DFT results

When AgCuCl2 in R-3m is calculated with GFN1-xTB (tight binding), the bulk modulus B_0 is 74 GPa.

When Mo3MnN4 in #10 is calculated with SevenNet-0 (machine-learned potential), the bulk modulus B_0 is 291 GPa.

We ran MACE-MPA-0 (machine-learned potential) on ordered BaZr0.5Ti0.5O3 in #225 and found that its bulk modulus B_0 is 154 GPa.

We ran PET-OMat-S (machine-learned potential) on In3PAs2 in #119 and found that its bulk modulus B_0 is 51 GPa.

We ran PET-OMat-S (machine-learned potential) on MoPdGe2 in #4 and found that its bulk modulus B_0 is 144 GPa.

We ran PBE on L12 NiPt3 and found that its bulk modulus B_0 is 253 GPa.

When bcc Fe in Im-3m is calculated with LDA, the bulk modulus B_0 is 244 GPa. Experimentally, it has a bulk modulus of 168.3 GPa (isothermal).

When Ga2AlP2Sb in #156 is calculated with PBEsol, the bulk modulus B_0 is 70 GPa.

We ran MACE-MPA-0 (machine-learned potential) on TiTa8AlC6 in #187 and found that its bulk modulus B_0 is 266 GPa.

We ran PBE on CaMgTe4 in P21/c and found that its bulk modulus B_0 is 33 GPa.

When Al3PAs2 in Imm2 is calculated with r²SCAN, the bulk modulus B_0 is 81 GPa.

We ran PET-OMat-S (machine-learned potential) on Cd2TeS in P4/mmm and found that its bulk modulus B_0 is 53 GPa.

When In4As3P in P-43m is calculated with PBE, the bulk modulus B_0 is 51 GPa.

When PbSi3C4 in #156 is calculated with GFN1-xTB (tight binding), the bulk modulus B_0 is 175 GPa.

When 4H diamond (carbon) is calculated with Tersoff (force field), the bulk modulus B_0 is 426 GPa. In experiments on C (diamond, Fd-3m), the bulk modulus is 443 GPa.

We ran PET-OMAD-S (machine-learned potential) on ZrTaSi2 in #47 and found that its bulk modulus B_0 is 154 GPa.